Computed values

| crystal | system | theory | remark | ¹⁷O C_Q [MHz] |
|---|---|---|---|---|
| non-crystalline InGaZnO4 formed by cooling at 3 kelvin per picosecond | O atom (bonded to 1 In and 2 Ga at 1.88 to 2.08 Å), quenched, defect-free, sample ID 8 | HSE06 on r2SCAN geometries | such values missed their lab check; a learned potential made the glass | 5.70 |